[r2SCAN] ZnO (zinc oxide), vacancy–H complex (V_O–H_i), charge +1, atom: Zn with 3 O at 1.91 Å, 2.3 Å from the defect (remark: the H fills the vacancy): ground-state Bader charge of Zn = 1.22 e, change in Zn Bader charge relative to the perfect crystal = -0.05 e
[r2SCAN] ZrN (zirconium nitride) (Fm-3m), Zn diffusion via vacancies, N-site substitutional–vacancy pair, vacancy also on the N site: QB(Zn, TS) from Bader charge analysis = -1.13 e, Zn magnetic moment at the saddle point = 0.0 μB, defect relaxation volume in the saddle-point configuration = 18.9 Å³, nearest zinc-nitrogen distance at the transition state = 1.99 angstrom, nearest zinc-zirconium distance at the transition state = 2.44 angstrom
[r2SCAN on r2SCAN+rVV10 geometries] Ru(0001) slab with an ordered (2×2) overlayer of O adatoms in threefold hcp positions (¼ monolayer), Zn atom (in C2H5Zn; bonded to C, and to 3 Ru of the surface) of the adsorbed product of the step ZnEt2 → ZnEt* + Et*, adsorbed at a surface density of 0.99 × 10¹⁴ per cm² (remark: the product may have lower forms): Bader charge on Zn in the ground state = 0.55 e, Q_Bader of Zn (final state, incl. core-hole charge) = 0.84 e, Bader electrons gained by the adsorbate upon core-hole creation (overestimates the charge transfer) = 0.75
[r2SCAN] InGaZnO4 (P2/m), vacancy of Ga next to interstitial H, Ga and Zn ordered in rows, charge -2, atom: Zn with 5 O at 1.96 to 2.09 Å, 3.0 Å from the defect: ground-state Bader charge of Zn = 1.34 e, change in Zn Bader charge relative to the perfect crystal = 0.01 e
[r2SCAN] TiN (titanium nitride) (Fm-3m), Zn diffusion via vacancies, N-site substitutional–vacancy pair, vacancy also on the N site: QB(Zn, TS) from Bader charge analysis = -0.65 e, Zn magnetic moment at the saddle point = 0.0 μB, defect relaxation volume in the saddle-point configuration = 16.4 Å³, nearest zinc-nitrogen distance at the transition state = 1.90 angstrom, nearest zinc-titanium distance at the transition state = 2.31 angstrom